First-principles data

Mg2Zn2SnSiO8 (space group Imm2) / vdW-DF-cx (remark: doubtful) / hole effective mass (harmonic mean over directions): 1.368 m_0
BTaO4 (space group I41/amd), (110) surface, 4.4 Å film / DFT-PBEsol / mean nearest-neighbor separation: 1.586 Å / height difference between the highest and lowest nuclei in the film: 4.010 Å / minimum interatomic distance: 1.469 Å
(11-20)-oriented ordered Ga0.2Al0.8P0.6As0.4 surface (space group R3m, #160), 5.9 Å film / WC / ionization potential (IP): 5.33 eV
(100)-oriented SnPtTe4 surface (space group C2/m, #12), 10.9 Å film / DFT-PBE / theoretical energy gap: 0.00 eV
MgZn2O3 (space group P21, #4), neutral Zn on the Mg site (Zn_{Mg}), 24-atom cell / DFT-r2SCAN / mean radial shift ⟨Δr⟩ of the defect's first neighbours (negative if inward): 0.017 Å / maximum atomic displacement in the host lattice: 0.027 Å
ordered Sn0.5Ge0.5Se2 (space group P2/m, #10), P dopant on a Se site (P_{Se}) (next to 2 Ge and 1 Sn), 1 in 16 / r2SCAN+D3(BJ) / electronic density of states near the Fermi level (within about 0.4 eV): 0.358 states/eV per atom
WP (space group P-6m2, #187) / revPBE (remark: doubtful: it includes the strain energy of another functional's geometry) / formation energy from the elements: -0.34 eV/atom
ordered Hf0.5Zr0.5S2, 2D sheet / DFT-PBEsol / a-axis lattice constant: 3.612 Å / b: 6.258 Å / mean nearest-neighbor separation: 2.530 Å / thickness excluding van der Waals radii: 2.899 Å / average distance from S to its 3 nearest neighbors: 2.538 Å